DFT results

crystal, system, method, remark, result
amorphous SiO2 surface with an OH density of 4.1 nm⁻², "reaction O-H* + HfCp(NMe2)3 → O-Hf(C5H5)(NMe2)2* + HNMe2 (HfCp(NMe2)3 = (cyclopentadienyl)tris(dimethylamido)hafnium) at a full inhibitor layer of (dimethylamino)trimethylsilane (bound by SiMe3(NMe2) + H* → SiC3H9* + C2H7N; 2.8 per nm²), 1.45 nm² of surface per supercell", rev-vdW-DF2//r2SCAN+rVV10, "not checked against measurements; from a constrained structure, not a true saddle; one patch of a glass that a learned potential made; the slab has a lower form", "ΔE‡ relative to the separated reactants 1.88 eV; Ea from the adsorbed state 2.41 eV; ΔETS = ETS(with inhibitor) − ETS(without inhibitor), best site on each surface 3.34 eV"
dissociation of CHFI into CFI and H in the gas phase, -, r2SCAN-D4//ωB97X-D3(BJ), not checked against measurements, bond dissociation energy at 0 K 3.45 eV